| Crystal | Symmetry | System | Theory | Result |
|---|---|---|---|---|
| Pt2CoFeB4 | Pm, No. 6 | under biaxial strain of +0.8% in the (100) plane | DFT-LDA | d_max from B to its first coordination shell 2.252 Å; out-of-plane strain normal to (100) -0.698 % |
| Al3B5N8 | Pmm2, No. 25 | - | rev-vdW-DF2 | d_max from B to its first coordination shell 1.635 Å |